First-principles data

- Ba4RhO [P2/m]: r2SCAN+rVV10 volume 37.9 Å³ per atom
- HfZrSb [P4/nmm]: r2SCAN quadrupole coupling size (Zr) 33.6 MHz, highest NQR line (Zr) 10.1 MHz, field gradient Vzz (Sb) -1.98 ×10²¹ V/m², field gradient's asymmetry (Sb) 0.00, quadrupole coupling size (Sb) 25.9 MHz, highest NQR line (Sb) 7.78 MHz
- Rb2BaCeS4 [Imma]: r2SCAN+rVV10 energy above hull 25 meV/atom, cohesive energy 4.52 eV/atom, density 3.87 g/cm³
- BaH4I2O10·2H2O [C2/c]: HSE06 calculated least direct gap 4.15 eV, calculated band gap with spin-orbit coupling 4.15 eV, calculated least direct gap with spin-orbit coupling 4.15 eV
- Pd4AgP [C2/c]: r2SCAN field gradient Vzz (Ag) 1.59 ×10²¹ V/m², field gradient's asymmetry (Ag) 0.66, field gradient Vzz (P) 2.22 ×10²¹ V/m², field gradient's asymmetry (P) 0.70
- Cs2Na2ZnAs2 [R-3m]: r2SCAN+rVV10 field gradient Vzz (As) 4.59 ×10²¹ V/m², field gradient's asymmetry (As) 0.00, quadrupole coupling size (As) 34.5 MHz, highest NQR line (As) 17.3 MHz
- Ba2ZnGa2 [C2/m]: r2SCAN resistivity times mean free path along worst axis 33.7 ×10⁻¹⁶ Ω m²
- C17H19N [P-1]: r2SCAN+rVV10 shifted to the HSE06 gap onset of direct absorption at 1 per μm 4.97 eV, calculated onset above band gap 0.24 eV, onset of direct absorption at 10 per μm 5.66 eV, direct absorption at 589 nm 0.00 per μm, efficiency of an ideal solar cell 0.5 μm thick by direct absorption 0.0 %
- Ba3ScIr2O9 [P-3m1]: r2SCAN bulk modulus 172 GPa
- stannite-type copper manganese tin selenide: r2SCAN sizes of spin moments (with spin-orbit coupling, Mn) 4.26 μB
- CsRbZnSn [P21/m]: r2SCAN formation energy -0.25 eV per atom
- La2PdAu3Al4 [P-4m2]: r2SCAN volume 20.5 Å³ per atom